Computed values

crystal  system  method  remark  Be segregation energy relative to the film center, negative when favorable [eV per Be]
unsupported (100) nanosheet comprising 6 cationic layers of orthorhombic Pca21-ZrO$_{2}$  polar axis along c, 1×2 supercell, clean surfaces, 1 Be substituting for Zr in the outermost cation layer, 1 O vacancy, both per 51 Å² supercell  one-shot HSE06 on r²SCAN+rVV10 orbitals and geometries  the same calculation in r2SCAN+rVV10 missed its lab check; the doped film is only metastable with the dopants in the middle; includes a rearrangement of a face with the dopants in the middle  -1.778